Calculations on LiTlGa2Cl8 (No. 148) with r2SCAN+rVV10 yield a zz component of the Li electric-field-gradient tensor in its principal axis system of -0.011 ×10²¹ V/m², a η of the EFG at Li of 0.00, a magnitude of C_Q(Li) of 0.011 MHz, a highest Li NQR frequency of 0.006 MHz, a zz component of the Tl electric-field-gradient tensor in its principal axis system of 0.25 ×10²¹ V/m² and a η of the EFG at Tl of 0.00.